First-principles data

antipolar Pbca HfO2 with cation-site fractions of 6.25% W and 3.12% compensating vacancies, stress-free, one quasi-random Hf29W2O64 cell | r²SCAN+rVV10 | CN_eff(W): 6.1 | mean bond distance of W to its bonded neighbours: 1.967 angstrom | CN_eff(Hf): 6.8 | mean bond distance of Hf to its bonded neighbours: 2.129 angstrom | CN_eff(O): 3.3 | mean bond distance of O to its bonded neighbours: 2.111 angstrom
bare C54-TiSi2(001), reaction Mo(C6H6)2 → C12H11Mo* + H* (by C-H scission), 1.57 nm² cell, gas at 10 Pa | transition-state theory on r²SCAN+rVV10 (remark: this method missed its lab check on sticking probabilities; a lower, reacted state exists; a structure isn't fully relaxed; the saddle may be that of another motion; the slab has a lower form) | log10 of the reactive sticking coefficient at 250 °C: -9.9